| Crystal | Case | Functional | Remark | Co-adsorption energy of both molecules before reaction (negative if bound) [eV] | Reaction energy (from the separated reactants to the separated products) [eV] | Reaction energy (from the separated reactants to the adsorbed products, before desorption) [eV] |
|---|---|---|---|---|---|---|
| hydroxylated α-cristobalite SiO2(101) with 4.9 single silanols per nm² | etch step (*NH)(*O)2SiF + HF(g) + HF(g) → (*O)2SiF2···*NH2 + HF(g) (HF adding across the Si-N back bond, with a second HF as the proton's relay; NH in place of one of the site's O neighbours), 1.63 nm² cell | ωB97M-V//r2SCAN+rVV10 with a CCSD(T) cluster correction | not checked against measurements | -0.85 | -0.21 | -0.65 |